DD-PBE0 on HSE06 geometries run on h-boron nitride, Al replacing B next to a N antisite on the B site, at the measured lattice, charge +1, spin 1/2, about C1 symmetry, nucleus: N with 1 N at 1.38 Å and 2 B at 1.46 to 1.48 Å, 1.38 Å from the atom with the most spin finished: isotropic hyperfine parameter A_iso of ¹⁴N = 2.19 MHz, ¹⁴N anisotropic hyperfine constant b (A∥ = a + 2b) = 6.03 MHz, ¹⁴N nuclear quadrupole coupling constant = 5.24 MHz, ∫(ρ↑ − ρ↓) dV over the atom's Voronoi cell = 0.096 electrons